crystal & symmetry & case & functional & remark & result & measured \\
\hline
Sc$_{5}$InN$_{6}$ & Cmmm, No. 65 & C on the N site (CN) (site 1 of 4), 1 in every 12 substituted & GGA-PBEsol & - & calculated occupied-unoccupied gap 0.000 eV & - \\
CaZnO2 & P3m1 & Y substituting for Ca (site 1 of 3), 1 in 12 & GGA-PBEsol & doubtful & substitution energy -1.0 eV & - \\
Ta3NbAs4P4 & Cm & - & LDA & - & calculated band gap 0.0 eV & - \\
InFeO$_{3}$ & P6$_{3}$/mmc, No. 194 & neutral missing Fe atom (VFe), 30 atoms per supercell & GGA-PBEsol & - & mean density of states in a window of roughly ±0.4 eV centred on E$_{F}$ 0.428 states/eV per atom; spin polarization ratio near the Fermi energy -53.72 %; total magnetic moment per cell 13.39 Bohr magnetons; maximum site-projected spin moment 2.714 Bohr magnetons & - \\
monoclinic InGaAl2P2N2 & Pm, No. 6 & - & GGA-PBE & doubtful & θ$_{D}$ from elastic constants 476.5 K & - \\
TiMoC & P3m1, No. 156 & - & GGA-PBE & without LO-TO splitting & highest Γ-point phonon frequency 650 cm-1 & - \\
TaNbAsP & Imm2 & - & GGA-PBEsol & - & mean density of states in a window of roughly ±0.4 eV centred on E$_{F}$ 0.234 states/eV per atom & - \\
wurtzite SiGe(10-10) surface & P6$_{3}$mc, No. 186 & H-capped slab of thickness 16.9 Å & HSE06@PBE & doubtful: differences from other cells or methods may come from unequal k-meshes, smearings or other settings & calculated band gap 1.3 eV & Si0.5Ge0.5 (alloy, amorphous): optical gap 1.43 eV (film, hydrogenated a-Si,Ge:H, about 50 at.% Ge, magnetron sputtered, Tauc plot) \\
Ge$_{3}$Si(10-10) surface & P6$_{3}$mc, No. 186 & H-capped slab of thickness 10.3 Å & LDA & - & VBM depth below vacuum 4.5 eV & - \\
VWSi$_{4}$(010) surface & Cmmm, No. 65 & 3.9 Å thick film & optB88-vdW & - & E$_{vac}$ − E$_{F}$ 4.5 eV & - \\
ZrV$_{2}$N$_{3}$(10-10) surface & P-3m1, No. 164 & 7.8 Å thick film & vdW-DF2 & - & mean density of states in a window of roughly ±0.2 eV centred on E$_{F}$ 0.582 states/eV per atom & - \\
Ag$_{2}$LiCl$_{2}$Br(11-20) surface & P3m1, No. 156 & 7.7 Å thick film & GGA-PBE & - & conduction band minimum below the vacuum level 3.9 eV & - \\
3R-gallium(II) selenide & - & neutral Ga-on-Se antisite (GaSe) (site 2 of 2), 28 atoms per supercell & PBE+D3 & - & total magnetic moment per cell 0.995 Bohr magnetons; maximum site-projected spin moment 0.270 Bohr magnetons & - \\
GeSiO$_{4}$(001) surface & P2/c, No. 13 & 7.0 Å thick film & vdW-DF-C09 & doubtful: it includes the strain energy of another functional's geometry & surface energy 2.1 J m-2 & - \\
Bi$_{2}$InSbS$_{2}$Te$_{4}$ & Pm, No. 6 & nanosheet, 3-layer & vdW-DF-cx & doubtful & conduction band minimum below the vacuum level 4.6 eV & - \\
FeB-type titanium monosilicide & - & - & GGA-PBE & - & mean density of states in a window of roughly ±0.2 eV centred on E$_{F}$ 0.280 states/eV per atom & - \\
HfTaNbC$_{3}$ & I4mm, No. 107 & Mo on the Nb site (MoNb), 1 in every 5 substituted & RPBE & - & mean density of states in a window of roughly ±0.4 eV centred on E$_{F}$ 0.311 states/eV per atom & - \\
Al3B5N8 & Cm & C substituting for N (site 4 of 6), 1 in 16 & HSE & - & calculated widest band gap in the vicinity of the Fermi level 2.644 eV; calculated occupied-unoccupied gap 0.000 eV & - \\
La$_{2}$TaNbO$_{8}$ & C2, No. 5 & - & r²SCAN & - & cell length a 7.283 Å; lattice parameter b 11.49 Å; c-axis lattice parameter 5.175 Å; density 6.794 g/cm^3; avg. NN distance r$_{NN}$ 1.982 Å; mean nearest-neighbour (NN) distance of lanthanum for a coordination number of 8 2.507 Å & - \\
Mn$_{3}$Pd$_{2}$Au(010) surface & Cmmm, No. 65 & 18.1 Å thick film & GGA-PBE & doubtful: it includes the strain energy of another functional's geometry & surface energy 1.5 J m-2 & - \\
β-digallium triselenide(010) surface & - & 6.0 Å thick film & r2SCAN+D3(BJ) & - & calculated E$_{g}$^dir 1.934 eV & bulk Ga2Se3 (β, Cc): band gap 1.98 eV (300 K, electrical) \\
rock-salt scandium monobismuthide(001) surface & - & 5.9 Å thick film & BLYP & doubtful & mean density of states in a window of roughly ±0.2 eV centred on E$_{F}$ 0.141 states/eV per atom & - \\
A7 elemental antimony(0001) surface & - & 14.7 Å thick film & PBE+D4 & - & mean density of states in a window of roughly ±0.2 eV centred on E$_{F}$ 0.107 states/eV per atom & - \\
NaLiNb$_{2}$O$_{6}$ & R3, No. 146 & - & GGA-PBE & - & calculated band gap 3.0 eV & - \\
L10 NiFe(101) surface & P4/mmm, No. 123 & 6.1 Å thick film & GGA-PBE & - & E$_{vac}$ − E$_{F}$ 4.7 eV & - \\
germanium(IV) selenide (GeSe$_{2}$) & I-42d, No. 122 & - & PET-OMat-S (machine-learned potential) & - & heat of formation -0.3 eV atom⁻¹ & GeSe2 (phase not stated): formation enthalpy -93.2 kJ/mol (single crystal, 298.15 K, mean of two discrepant calorimetric methods, uncertainty 12 kJ/mol, fluorine combustion) \\
Ti$_{2}$MnCo & Fm-3m, No. 225 & W on the Ti site (WTi), 1 in every 16 substituted & GGA-PBE & doubtful & total magnetic moment per cell 2.252 Bohr magnetons & - \\
NaLiTaNbO6 & R3 & - & LDA & doubtful & effective mass of electrons 1.17 mₑ & - \\
CsKO(110) surface & F-43m, No. 216 & 7.0 Å thick film & PBE+D3(BJ) & doubtful: it includes the strain energy of another functional's geometry & surface energy 0.3 J m-2 & - \\
Zn$_{2}$SSe(11-20) surface & R3m, No. 160 & 7.9 Å thick film & optB88-vdW & doubtful: it includes the strain energy of another functional's geometry & surface energy 0.5 J m-2 & - \\
Si$_{4}$CGe$_{3}$ & Amm2, No. 38 & P on the C site (PC), 1 in every 4 substituted & GGA-PBE & - & substitution energy -2.7 eV & - \\
tungsten mononitride (WN) & P6$_{3}$mc, No. 186 & (10-10) surface, 5.0 Å thick film & GGA-PBE & - & surface energy 1.1 J m-2 & - \\